First-principles data

Crystal & Space group & System & Method & Remark & Result \\
\hline
LiNaSe2Zn & C2/m & (1 1 0) surface plane, 3.8 Å film & HISS & - & computed direct band gap 3.889 eV \\
Cd5MgS2Te4 & P1 & In on the Cd site (site 4 of 5), 1 in 10 & DFT (r2SCAN) & - & a-axis lattice constant 4.452 angstrom; length of lattice vector b 7.711 angstrom; unit-cell edge length c 11.97 angstrom; doped-site bond distance d_avg, averaged over the 4 nearest neighbours 2.869 angstrom; per-atom volume change ΔV/V0 1.037 % \\
C8Hf3NbTa4 & P2/m & P on the C site (next to 3 Hf, 1 Nb and 2 Ta), 1 in 16 & DFT (r2SCAN) & - & near-Fermi-level density of states (DOS, window half-width ≈ 0.4 eV) 0.277 states/eV per atom \\
Pd4SiSr & Pmma & neutral missing Sr atom, 24-atom cell & DFT-PBEsol & - & near-Fermi-level density of states (DOS, window half-width ≈ 0.4 eV) 0.413 states/eV per atom \\
Fe2MnNiPt2 & P2/m & Ag on the Pt site, 1 in 16 & PET-OMat-S (machine-learned potential) & doubtful: it relaxed to a cell whose proportions differ from the given one's by over 8% & ΔE_sub 1.29 eV \\
B2Mo5P & Fmmm & S on the P site, 1 in 4 & r2SCAN+SOC & doubtful: it includes the strain energy of another functional's geometry & ΔE_sub 1.44 eV \\
AsMnO8Y2 & I-4m2 & neutral missing O atom (next to 1 Mn), 36-atom cell & r2SCAN-L & - & computed electronic gap between occupied and empty levels 0.547 eV \\
La6TaO12 & R-3 & neutral O vacancy (next to 4 La), 38-atom cell, from the pure elements & DFT (r2SCAN) & - & ΔEf -0.39 eV \\
CdS2Te2Zn3 & P3m1 & (11-20) surface plane, 6.2 Å film & HISS+SOC & - & computed band-gap energy 2.89 eV \\
BaVAs2O8 & C2/m & - & CHGNet 0.3.0 (machine-learned potential) & - & Voigt–Reuss–Hill shear modulus 23.58 GPa; Hill-averaged Young's modulus 59.86 GPa; νH 0.269; polycrystalline longitudinal elastic wave velocity vl 4.191 km s⁻¹; polycrystalline transverse sound velocity 2.354 km s⁻¹; Debye temperature from elastic constants 315.1 K \\
S3Ti & - & 2D sheet & hybrid DFT (HSE06) & - & a-axis lattice constant 3.397 angstrom; length of lattice vector b 5.006 angstrom; vertical height h between the lowest and highest atoms 5.624 angstrom \\
In5Ni2Zr & I4/mmm & (1 0 0) surface plane, 10.8 Å film & hybrid DFT (HSE06) & - & computed band-gap energy 0.00 eV \\
Fe2NiPt & I-4m2 & (1 0 0) surface plane, 7.3 Å film & DFT (r2SCAN) & - & vacuum work function 4.60 eV \\
AgLa2Si & P21/m & (0 1 0) surface plane, 8.8 Å film & DFT (LDA) & - & vacuum work function 3.13 eV \\
AuPSr & P-6m2 & (11-20) surface plane, 4.3 Å film & MS1 & - & electron affinity (EA) 2.57 eV \\
NaO2Tl & I41/amd & Zn on the Na site, 1 in 8 & hybrid DFT (HSE06) & - & computed max. energy gap near EF 0.988 eV; computed electronic gap between occupied and empty levels 0.000 eV \\
Ca4N2BrI & R-3m & (11-20) surface, 7.4 Å film & r2SCAN+rVV10+SOC & - & computed band-gap energy 1.62 eV \\
Au3Mg2Sc2Zn & P-4m2 & neutral missing Au atom (site 3 of 3), 32-atom cell, from the pure elements & r2SCAN+SOC & doubtful: it includes the strain energy of another functional's geometry & ΔEf 2.20 eV \\
In3As2Sb & Cmc21 & - & DFT-PBEsol & - & volume per atom 30.2 Å³/atom \\
InBi4Se7 & P-3m1 & neutral In interstitial, 36-atom cell & vdW-DF3-opt2 & - & near-Fermi-level density of states (DOS, window half-width ≈ 0.4 eV) 0.264 states/eV per atom \\
FePt2W & I4/mmm & - & MS-B86bl & doubtful: it includes the strain energy of another functional's geometry & ΔEf -0.29 eV per atom \\
CoFe5 & P4/mmm & - & WC & - & near-Fermi-level density of states (DOS, window half-width ≈ 0.4 eV) 0.865 states/eV per atom; spin polarisation near the Fermi level 14.86 %; highest spin magnetic moment among all atomic sites 2.537 μ_B \\
Al9BaFe2 & P6/mmm & Mn on the Fe site, 1 in 4 & DFT (r2SCAN) & - & near-Fermi-level density of states (DOS, window half-width ≈ 0.4 eV) 0.399 states/eV per atom; spin polarisation near the Fermi level -38.48 %; total spin moment ms of the cell 4.351 μ_B; highest spin magnetic moment among all atomic sites 2.268 μ_B \\
BeCN2 & I-4m2 & (1 0 0) surface plane, 14.8 Å film & hybrid DFT (HSE06) & - & computed direct band gap 5.520 eV \\